Computed values

r2SCAN shifted to the HSE06 gap run on Ba4ZnTiTa2O12 in P4/mmm finished: E_onset (direct absorption, α = 1/μm) = 3.87 eV, theoretical energy difference ΔE (absorption onset minus band gap) = 1.03 eV, E_onset (direct absorption, α = 10/μm) = 4.33 eV, direct optical absorption coefficient α at λ = 589 nm = 0.00 per μm, limiting efficiency of a 0.5-micrometre-thick solar cell based on the direct absorption spectrum = 0.3 %
r2SCAN+rVV10 shifted to the HSE06 gap run on C12H13ClN2O3 in P21 finished: E_onset (direct absorption, α = 1/μm) = 4.29 eV, theoretical energy difference ΔE (absorption onset minus band gap) = 0.02 eV, E_onset (direct absorption, α = 10/μm) = 4.53 eV, direct optical absorption coefficient α at λ = 589 nm = 0.00 per μm, limiting efficiency of a 0.5-micrometre-thick solar cell based on the direct absorption spectrum = 0.0 %
r2SCAN+rVV10 shifted to the HSE06 gap run on C4H2O4 in P21/m finished: E_onset (direct absorption, α = 1/μm) = 4.40 eV, theoretical energy difference ΔE (absorption onset minus band gap) = 0.29 eV, E_onset (direct absorption, α = 10/μm) = 4.69 eV, direct optical absorption coefficient α at λ = 589 nm = 0.00 per μm, limiting efficiency of a 0.5-micrometre-thick solar cell based on the direct absorption spectrum = 0.0 %
r2SCAN+rVV10 shifted to the HSE06 gap run on C6H26As2Mn3N8S6 in P-1 finished: E_onset (direct absorption, α = 1/μm) = 3.33 eV, theoretical energy difference ΔE (absorption onset minus band gap) = 0.38 eV, E_onset (direct absorption, α = 10/μm) = 4.08 eV, direct optical absorption coefficient α at λ = 589 nm = 0.00 per μm, limiting efficiency of a 0.5-micrometre-thick solar cell based on the direct absorption spectrum = 1.9 %
r2SCAN shifted to the HSE06 gap with spin–orbit coupling run on Rb3Bi2Cl6F3 in P-3m1 finished: E_onset (direct absorption, α = 1/μm) = 3.38 eV, theoretical energy difference ΔE (absorption onset minus band gap) = 0.05 eV, E_onset (direct absorption, α = 10/μm) = 3.74 eV, direct optical absorption coefficient α at λ = 589 nm = 0.00 per μm, limiting efficiency of a 0.5-micrometre-thick solar cell based on the direct absorption spectrum = 1.7 %
r2SCAN shifted to the HSE06 gap run on lead zinc vanadate hydroxide (PbZnVO4(OH)) in Pnma finished: E_onset (direct absorption, α = 1/μm) = 4.14 eV, theoretical energy difference ΔE (absorption onset minus band gap) = 0.02 eV, E_onset (direct absorption, α = 10/μm) = 4.29 eV, direct optical absorption coefficient α at λ = 589 nm = 0.00 per μm, limiting efficiency of a 0.5-micrometre-thick solar cell based on the direct absorption spectrum = 0.0 %
r2SCAN+rVV10 shifted to the HSE06 gap run on C2H4N12 in P21/c finished: E_onset (direct absorption, α = 1/μm) = 3.15 eV, theoretical energy difference ΔE (absorption onset minus band gap) = 0.00 eV, E_onset (direct absorption, α = 10/μm) = 3.15 eV, direct optical absorption coefficient α at λ = 589 nm = 0.00 per μm, limiting efficiency of a 0.5-micrometre-thick solar cell based on the direct absorption spectrum = 3.1 %
r2SCAN+rVV10 shifted to the HSE06 gap run on Tm(OH)2Cl in P21/m (remark: 4f levels left out) finished: E_onset (direct absorption, α = 1/μm) = 7.01 eV, theoretical energy difference ΔE (absorption onset minus band gap) = 0.74 eV, E_onset (direct absorption, α = 10/μm) = 7.36 eV, direct optical absorption coefficient α at λ = 589 nm = 0.00 per μm, limiting efficiency of a 0.5-micrometre-thick solar cell based on the direct absorption spectrum = 0.0 %
r2SCAN+rVV10 shifted to the HSE06 gap run on TlPb2InBr6 in R3 finished: E_onset (direct absorption, α = 1/μm) = 3.49 eV, theoretical energy difference ΔE (absorption onset minus band gap) = 0.18 eV, E_onset (direct absorption, α = 10/μm) = 3.82 eV, direct optical absorption coefficient α at λ = 589 nm = 0.00 per μm, limiting efficiency of a 0.5-micrometre-thick solar cell based on the direct absorption spectrum = 1.2 %
r2SCAN shifted to the HSE06 gap run on calcium zirconate (CaZrO3) in Cmcm finished: E_onset (direct absorption, α = 1/μm) = 5.57 eV, theoretical energy difference ΔE (absorption onset minus band gap) = 0.36 eV, E_onset (direct absorption, α = 10/μm) = 5.94 eV, direct optical absorption coefficient α at λ = 589 nm = 0.00 per μm, limiting efficiency of a 0.5-micrometre-thick solar cell based on the direct absorption spectrum = 0.0 %
r2SCAN+rVV10 shifted to the HSE06 gap run on CuPO3 in Pbcm finished: E_onset (direct absorption, α = 1/μm) = 4.10 eV, theoretical energy difference ΔE (absorption onset minus band gap) = 0.73 eV, E_onset (direct absorption, α = 10/μm) = 5.06 eV, direct optical absorption coefficient α at λ = 589 nm = 0.00 per μm, limiting efficiency of a 0.5-micrometre-thick solar cell based on the direct absorption spectrum = 0.1 %
r2SCAN+U shifted to the HSE06 gap run on K3Na3CoF8 in R-3m finished: E_onset (direct absorption, α = 1/μm) = 7.28 eV, theoretical energy difference ΔE (absorption onset minus band gap) = 2.26 eV, E_onset (direct absorption, α = 10/μm) = 8.01 eV, direct optical absorption coefficient α at λ = 589 nm = 0.00 per μm, limiting efficiency of a 0.5-micrometre-thick solar cell based on the direct absorption spectrum = 0.0 %
r2SCAN+rVV10 shifted to the HSE06 gap run on C28H32Br2CuN8O2 in P-1 finished: E_onset (direct absorption, α = 1/μm) = 5.75 eV, theoretical energy difference ΔE (absorption onset minus band gap) = 1.77 eV, E_onset (direct absorption, α = 10/μm) = 6.33 eV, direct optical absorption coefficient α at λ = 589 nm = 0.00 per μm, limiting efficiency of a 0.5-micrometre-thick solar cell based on the direct absorption spectrum = 0.0 %
r2SCAN shifted to the HSE06 gap run on scandium oxyfluoride (ScOF) in P41212 finished: E_onset (direct absorption, α = 1/μm) = 6.50 eV, theoretical energy difference ΔE (absorption onset minus band gap) = 0.36 eV, E_onset (direct absorption, α = 10/μm) = 6.57 eV, direct optical absorption coefficient α at λ = 589 nm = 0.00 per μm, limiting efficiency of a 0.5-micrometre-thick solar cell based on the direct absorption spectrum = 0.0 %
r2SCAN+rVV10 shifted to the HSE06 gap run on C7H5Cl3O in P21/c finished: E_onset (direct absorption, α = 1/μm) = 4.95 eV, theoretical energy difference ΔE (absorption onset minus band gap) = 0.00 eV, E_onset (direct absorption, α = 10/μm) = 5.01 eV, direct optical absorption coefficient α at λ = 589 nm = 0.00 per μm, limiting efficiency of a 0.5-micrometre-thick solar cell based on the direct absorption spectrum = 0.0 %
r2SCAN+rVV10 shifted to the HSE06 gap run on C14H19BF2O3 in P-1 finished: E_onset (direct absorption, α = 1/μm) = 4.48 eV, theoretical energy difference ΔE (absorption onset minus band gap) = 0.00 eV, E_onset (direct absorption, α = 10/μm) = 4.50 eV, direct optical absorption coefficient α at λ = 589 nm = 0.00 per μm, limiting efficiency of a 0.5-micrometre-thick solar cell based on the direct absorption spectrum = 0.0 %
r2SCAN+U shifted to the HSE06 gap run on AgZnCrF6 in P-31c finished: E_onset (direct absorption, α = 1/μm) = 4.90 eV, theoretical energy difference ΔE (absorption onset minus band gap) = 0.26 eV, E_onset (direct absorption, α = 10/μm) = 4.98 eV, direct optical absorption coefficient α at λ = 589 nm = 0.00 per μm, limiting efficiency of a 0.5-micrometre-thick solar cell based on the direct absorption spectrum = 0.0 %
r2SCAN shifted to the HSE06 gap run on NaEr(PO4)F in C2/m (remark: 4f levels left out) finished: E_onset (direct absorption, α = 1/μm) = 8.44 eV, theoretical energy difference ΔE (absorption onset minus band gap) = 0.89 eV, E_onset (direct absorption, α = 10/μm) = 8.66 eV, direct optical absorption coefficient α at λ = 589 nm = 0.00 per μm, limiting efficiency of a 0.5-micrometre-thick solar cell based on the direct absorption spectrum = 0.0 %
r2SCAN shifted to the HSE06 gap with spin–orbit coupling run on bismuth magnesium titanate (Bi2MgTiO6) in R3 finished: E_onset (direct absorption, α = 1/μm) = 3.79 eV, theoretical energy difference ΔE (absorption onset minus band gap) = 0.07 eV, E_onset (direct absorption, α = 10/μm) = 3.87 eV, direct optical absorption coefficient α at λ = 589 nm = 0.00 per μm, limiting efficiency of a 0.5-micrometre-thick solar cell based on the direct absorption spectrum = 0.3 %
r2SCAN+rVV10 shifted to the HSE06 gap run on CaMgAsBr in R-3m finished: E_onset (direct absorption, α = 1/μm) = 3.44 eV, theoretical energy difference ΔE (absorption onset minus band gap) = 0.84 eV, E_onset (direct absorption, α = 10/μm) = 3.86 eV, direct optical absorption coefficient α at λ = 589 nm = 0.00 per μm, limiting efficiency of a 0.5-micrometre-thick solar cell based on the direct absorption spectrum = 1.1 %
r2SCAN+rVV10 shifted to the HSE06 gap run on C12H16CoN2O6 in C2/c finished: E_onset (direct absorption, α = 1/μm) = 4.62 eV, theoretical energy difference ΔE (absorption onset minus band gap) = 0.53 eV, E_onset (direct absorption, α = 10/μm) = 4.68 eV, direct optical absorption coefficient α at λ = 589 nm = 0.00 per μm, limiting efficiency of a 0.5-micrometre-thick solar cell based on the direct absorption spectrum = 0.0 %
r2SCAN shifted to the HSE06 gap run on Sm2MoO6 in C2/c (remark: 4f levels left out) finished: E_onset (direct absorption, α = 1/μm) = 3.97 eV, theoretical energy difference ΔE (absorption onset minus band gap) = 0.52 eV, E_onset (direct absorption, α = 10/μm) = 4.38 eV, direct optical absorption coefficient α at λ = 589 nm = 0.00 per μm, limiting efficiency of a 0.5-micrometre-thick solar cell based on the direct absorption spectrum = 0.2 %
r2SCAN shifted to the HSE06 gap run on antimony oxychloride (SbOCl) in P21/c finished: E_onset (direct absorption, α = 1/μm) = 4.43 eV, theoretical energy difference ΔE (absorption onset minus band gap) = 0.21 eV, E_onset (direct absorption, α = 10/μm) = 4.60 eV, direct optical absorption coefficient α at λ = 589 nm = 0.00 per μm, limiting efficiency of a 0.5-micrometre-thick solar cell based on the direct absorption spectrum = 0.0 %
r2SCAN shifted to the HSE06 gap run on K2NiF4-type calcium orthogermanate finished: E_onset (direct absorption, α = 1/μm) = 5.66 eV, theoretical energy difference ΔE (absorption onset minus band gap) = 0.57 eV, E_onset (direct absorption, α = 10/μm) = 6.38 eV, direct optical absorption coefficient α at λ = 589 nm = 0.00 per μm, limiting efficiency of a 0.5-micrometre-thick solar cell based on the direct absorption spectrum = 0.0 %